r2SCAN meta-GGA predicts that Mo$_2$N$_4$TiV(11$\bar{2}$0) surface (space group P3m1, #156) (t$_{film}$ = 4.2 Å) has a mean density of states in a window of roughly ±0.2 eV centred on E$_F$ of 0.444 states/eV per atom.

r2SCAN meta-GGA gives a (0001) surface slab of Mo$_2$Ti$_2$V (slab thickness of about 14 Å, indexed in the ordered cell, Ti atoms nearest the surface replaced with Nb) a mean density of states in a window of roughly ±0.2 eV centred on E$_F$ of 1.172 states/eV per atom.

HSE06 hybrid DFT gives W substituting for Ga in D019 Mn3Ga (space group P63/mmc) (1 in 6) (remark: not the ground state; doubtful) a mean density of states in a window of roughly ±0.4 eV centred on E$_F$ of 0.414 states/eV per atom, a near-E$_F$ spin polarization of -31.95 %, a net spin magnetisation per cell of 69.46 Bohr magnetons and a largest single-site spin moment (m$_{max}$) of 4.095 Bohr magnetons.

r2SCAN meta-GGA predicts that neutral Cd$_{\mathrm{i}}$ in B$_2$Cd$_3$O$_6$ (space group P$\bar{1}$, #2) (relative to the pure elements, supercell of 44 atoms) has a formation energy of 2.73 eV.

HSE06 hybrid DFT gives BeZn3SeTe3 (space group Cm) a unit-cell parameter a of 15.43 angstrom, a length of lattice vector b of 4.171 angstrom, a unit cell dimension c of 7.230 angstrom, a D$_{calc}$ of 5.366 g/cm3, a mean nearest-neighbor separation of 2.478 angstrom and an angle between the a and c axes of the conventional cell of 117.5 °.

r²SCAN+D3(BJ) gives Ga substituting for Pt in PtBr2I2 (space group C2/m) (1 in 5) a theoretical largest E$_g$ near the Fermi energy of 0.697 eV and a theoretical occupied-unoccupied gap of 0.000 eV.

r2SCAN meta-GGA predicts that Cu$_8$GaY$_3$ (space group Cm, #8) has a unit-cell parameter a of 8.853 angstrom, a length of lattice vector b of 5.114 angstrom and a unit cell dimension c of 8.899 angstrom.

vdW-DF2 predicts that SiTe$_4$Tl$_2$Zn(100) surface (space group I$\bar{4}$2m, #121) (t$_{film}$ = 4.2 Å) (remark: doubtful: it includes the strain energy of another functional's geometry) has a γ$_{surf}$ of 0.22 J m-2.

MACE-MPA-0 (machine-learned potential) predicts that C$_4$NbTaTi$_2$(110) surface (space group P4mm, #99) (t$_{film}$ = 4.4 Å) has a γ$_{surf}$ of 2.08 J m-2.

HSE06 hybrid DFT gives neutral Vac$_{\mathrm{Ge}}$ (site 3 of 6) in Ge$_3$Si (space group R3m, #160) (72-atom simulation cell) a theoretical largest E$_g$ near the Fermi energy of 0.533 eV.

HSE06 hybrid DFT predicts that Mg$_{\mathrm{Al}}$ in AlC$_2$Ta$_3$ (space group P6$_3$/mmc, #194) (sublattice concentration 1/8) has an energy of substitution of 0.96 eV.

vdW-DF2 gives the (11-20) surface of Y2TeS (space group P63/mmc) (8.0 Å film) a vacuum work function of 3.58 eV.